Q: What does HSE06@PBE give for MgLa2GeO6 [P4/mmm]?
A: The calculated smallest direct gap is 4.870 eV.

Q: What does DFT (r2SCAN) give for NbW3Te8 [Pmm2] (remark: doubtful)?
A: The density of states N(E) averaged over approximately EF ± 0.4 eV is 0.283 states/eV per atom.

Task: estimate the DFT (r2SCAN) result for Y2PN [P4/mmm].
Answer: Hill-averaged shear modulus GH 84.37 GPa, Hill Young's modulus EH 202.2 GPa, stiffness matrix element C11 220.3 GPa, stiffness matrix element C12 65.23 GPa, stiffness matrix element C13 47.68 GPa and stiffness matrix element C33 242.6 GPa

Task: estimate the DFT-PBE result for PtSi2C2Sn [Imm2] (uniaxial strain ε = +2% along [100]).
Answer: unit-cell edge length a 3.136 Å, unit-cell edge length b 3.221 Å, c lattice constant 17.29 Å, density ρ 7.491 g/cm3, avg. NN distance rNN 2.021 Å and minimum distance from Pt to its nearest neighbors 2.390 Å